Calculated properties

crystal, space group, case, theory, remark, result
Fe3Co4, Fmmm, -, PBEsol+DMFT, -, largest screened d-shell local moment in the paramagnetic phase 1.956 μ_B; largest instantaneous d-electron local moment 2.482 μ_B
RbH₄VO₂F₄, "C2/c, No. 15", -, PBEsol+DMFT, -, largest screened d-shell local moment in the paramagnetic phase 1.972 μ_B; largest instantaneous d-electron local moment 2.104 μ_B
MoN, "P3m1, No. 156", -, PBEsol+DMFT, -, largest screened d-shell local moment in the paramagnetic phase 0.108 μ_B; largest instantaneous d-electron local moment 1.697 μ_B
CrMnPd₆, "P4/mmm, No. 123", -, PBEsol+DMFT, -, largest screened d-shell local moment in the paramagnetic phase 4.212 μ_B; largest instantaneous d-electron local moment 4.321 μ_B
TiS₃, "P2₁/m, No. 11", "Co on the Ti site (Co_Ti), x_Co = 25%", PBEsol+DMFT, -, largest screened d-shell local moment in the paramagnetic phase 0.255 μ_B; largest instantaneous d-electron local moment 1.452 μ_B
Ti2GaC MAX phase, P63/mmc, "Cu substituting for Ti, 1 in 16", PBEsol+DMFT, -, largest screened d-shell local moment in the paramagnetic phase 0.103 μ_B; largest instantaneous d-electron local moment 1.550 μ_B
alpha-GeTe, "R3m, No. 160", "Cr on the Ge site (Cr_Ge), x_Cr = 6.25%", PBEsol+DMFT, -, largest screened d-shell local moment in the paramagnetic phase 4.355 μ_B; largest instantaneous d-electron local moment 4.436 μ_B
alpha-TeO₂, "P4₁2₁2, No. 92", "Ru on the Te site (Ru_Te), sublattice concentration 1/8", PBEsol+DMFT, -, largest screened d-shell local moment in the paramagnetic phase 1.760 μ_B; largest instantaneous d-electron local moment 2.094 μ_B
NbAl, "P4/nmm, No. 129", -, PBEsol+DMFT, -, largest screened d-shell local moment in the paramagnetic phase 0.110 μ_B; largest instantaneous d-electron local moment 1.745 μ_B; mass enhancement m*/m 1.083
Fe₅Co₃Pd₂, "P4/mmm, No. 123", -, PBEsol+DMFT, -, largest screened d-shell local moment in the paramagnetic phase 2.763 μ_B; largest instantaneous d-electron local moment 2.907 μ_B
Fe₁₁Si₅, "Pm3̄m, No. 221", "Mn on the Fe site (Mn_Fe) (next to 3 Fe and 5 Si), sublattice concentration 1/22", PBEsol+DMFT, -, largest screened d-shell local moment in the paramagnetic phase 2.342 μ_B; largest instantaneous d-electron local moment 2.606 μ_B
Ni₇SiAl₈, "Fd3̄m, No. 227", dopants on mutually distant sites, PBEsol+DMFT, -, largest screened d-shell local moment in the paramagnetic phase 0.035 μ_B; largest instantaneous d-electron local moment 0.931 μ_B
ZrNbGa, P4/nmm, -, PBEsol+DMFT, -, largest screened d-shell local moment in the paramagnetic phase 0.127 μ_B; largest instantaneous d-electron local moment 1.738 μ_B
Ti₃AuH₃, "Pm3̄n, No. 223", -, PBEsol+DMFT, -, largest screened d-shell local moment in the paramagnetic phase 0.206 μ_B; largest instantaneous d-electron local moment 1.646 μ_B
Co₅Al, "P6̄2m, No. 189", -, PBEsol+DMFT, -, largest screened d-shell local moment in the paramagnetic phase 0.608 μ_B; largest instantaneous d-electron local moment 1.537 μ_B; mass enhancement m*/m 1.957
D019 MoCo₃, -, "Al on the Mo site (Al_Mo), sublattice concentration 1/6", PBEsol+DMFT, -, largest screened d-shell local moment in the paramagnetic phase 0.257 μ_B; largest instantaneous d-electron local moment 1.771 μ_B
ZrNbMn4, P-3m1, "(10-10) surface, 4.2 Å film", PBEsol+DMFT, -, largest screened d-shell local moment in the paramagnetic phase 3.737 μ_B; largest instantaneous d-electron local moment 3.844 μ_B
Ni₃Si, "Pm3̄m, No. 221", "Au on the Si site (Au_Si), x_Au = 25%", PBEsol+DMFT, -, largest screened d-shell local moment in the paramagnetic phase 0.131 μ_B; largest instantaneous d-electron local moment 1.005 μ_B
ZrFeSb(112̄0), "P6₃mc, No. 186", 8.6 Å thick film, PBEsol+DMFT, -, largest screened d-shell local moment in the paramagnetic phase 2.118 μ_B; largest instantaneous d-electron local moment 2.456 μ_B
MgFeRhPt, "F4̄3m, No. 216", "neutral antisite Mg on the Fe sublattice (Mg_Fe), 32-atom host supercell", PBEsol+DMFT, -, largest screened d-shell local moment in the paramagnetic phase 2.928 μ_B; largest instantaneous d-electron local moment 3.054 μ_B
Ti4NiZn, P4/mmm, "(110) surface, 4.2 Å film", PBEsol+DMFT, -, largest screened d-shell local moment in the paramagnetic phase 0.428 μ_B; largest instantaneous d-electron local moment 1.772 μ_B
Fe₃Pt(0001), "P6₃/mmc, No. 194", 19.2 Å thick film, PBEsol+DMFT, -, largest screened d-shell local moment in the paramagnetic phase 2.546 μ_B; largest instantaneous d-electron local moment 2.790 μ_B
Ni₃Cu₄(001), "C2/m, No. 12", 5.2 Å thick film, PBEsol+DMFT, -, largest screened d-shell local moment in the paramagnetic phase 0.482 μ_B; largest instantaneous d-electron local moment 1.012 μ_B; mass enhancement m*/m 2.716
CrPt₂Au, "P4/mmm, No. 123", -, PBEsol+DMFT, -, largest screened d-shell local moment in the paramagnetic phase 3.756 μ_B; largest instantaneous d-electron local moment 3.946 μ_B
Ni₄Si(110), "I4/m, No. 87", 3.8 Å thick film, PBEsol+DMFT, -, largest screened d-shell local moment in the paramagnetic phase 0.221 μ_B; largest instantaneous d-electron local moment 0.989 μ_B; mass enhancement m*/m 1.901
Ba₃CaRu₂O₉, "P6₃/mmc, No. 194", "neutral Ni in an interstitial position (Niᵢ), 30-atom host supercell", PBEsol+DMFT, not the ground state, largest screened d-shell local moment in the paramagnetic phase 1.781 μ_B; largest instantaneous d-electron local moment 2.237 μ_B
HfFe₅, "F4̄3m, No. 216", -, PBEsol+DMFT, -, largest screened d-shell local moment in the paramagnetic phase 2.505 μ_B; largest instantaneous d-electron local moment 2.755 μ_B
FeCo2Ga, Fm-3m, "Cr substituting for Fe, 25% Cr", PBEsol+DMFT, -, largest screened d-shell local moment in the paramagnetic phase 2.560 μ_B; largest instantaneous d-electron local moment 2.979 μ_B
ZrTiB₄, "P6/mmm, No. 191", "Nb on the Ti site (Nb_Ti), x_Nb = 25%", PBEsol+DMFT, -, largest screened d-shell local moment in the paramagnetic phase 0.000 μ_B; largest instantaneous d-electron local moment 1.671 μ_B
RhCo₅Pt₂, "I4/mmm, No. 139", -, PBEsol+DMFT, -, largest screened d-shell local moment in the paramagnetic phase 1.099 μ_B; largest instantaneous d-electron local moment 1.716 μ_B
Cu₃P₂O₈, "R3, No. 146", "Ge on the P site (Ge_P) (site 2 of 2), sublattice concentration 1/4", PBEsol+DMFT, not the ground state, largest screened d-shell local moment in the paramagnetic phase 0.883 μ_B; largest instantaneous d-electron local moment 0.953 μ_B
MgNi₂As(010), "Cmcm, No. 63", 4.8 Å thick film, PBEsol+DMFT, -, largest screened d-shell local moment in the paramagnetic phase 0.051 μ_B; largest instantaneous d-electron local moment 0.923 μ_B; mass enhancement m*/m 1.202